Computed values

[DFT-PBE] orthorhombic MgMn2Se3 in No. 63, biaxially strained by +3% in the (001) plane: largest single-site spin moment (m_max) = 4.064 μ_B, elastic strain energy = 12.89 meV/atom, average in-plane stress (σ_xx + σ_yy)/2 (tensile > 0) = 3.426 GPa
[rVV10] TlFeO3 in R-3c, spins alternating (0001) planes: largest single-site spin moment (m_max) = 3.734 μ_B
[DFT-PBE] RbKMnAs2 in Cmcm: largest single-site spin moment (m_max) = 3.230 μ_B
[PW91] tetragonal Pd4FePt3 in No. 139, with the lattice vectors of Ni4FePt3: largest single-site spin moment (m_max) = 3.147 μ_B
[DFT-PBE] rhombohedral PbFe2ZrO6 in No. 146: largest single-site spin moment (m_max) = 3.740 μ_B
[DFT (LDA)] cubic Cd3MnO4 in No. 221, uniaxial [001] strain of -4.5% (remark: doubtful: differences from other cells or methods may come from unequal k-meshes, smearings or other settings): largest single-site spin moment (m_max) = 4.058 μ_B
[DFT-PBE] rhombohedral Mn4Ru2Co9Si5 in No. 166: largest single-site spin moment (m_max) = 3.030 μ_B
[DFT-r2SCAN] BaSrV3O9 in Cc: largest single-site spin moment (m_max) = 1.000 μ_B
[DFT-r2SCAN] monoclinic Na3LiMn8O16 in No. 6: largest single-site spin moment (m_max) = 3.710 μ_B
[DFT-PBEsol] monoclinic W2VN3 in No. 12 (remark: doubtful): largest single-site spin moment (m_max) = 1.363 μ_B
[DFT-PBE] orthorhombic Mn3Ni4Ge4 in No. 71: largest single-site spin moment (m_max) = 3.500 μ_B
[DFT-HSE06] MnBi2Se4, sheet: largest single-site spin moment (m_max) = 4.475 μ_B
[PBE+U] monoclinic Mn2VMoO8 in No. 12: largest single-site spin moment (m_max) = 4.410 μ_B
[DFT-PBEsol] rhombohedral CaCo4O8 in No. 166, uniaxial [0001] strain of +2%: largest single-site spin moment (m_max) = 0.418 μ_B, elastic strain energy = 1.422 meV/atom, uniaxial tensile stress (negative in compression) = 2.084 GPa
[DFT-PBE] orthorhombic Lu2Ni3B6 in No. 65: largest single-site spin moment (m_max) = 0.000 μ_B
[DFT-PBEsol] tetragonal TaVSe5 in No. 107 (remark: doubtful): largest single-site spin moment (m_max) = 0.126 μ_B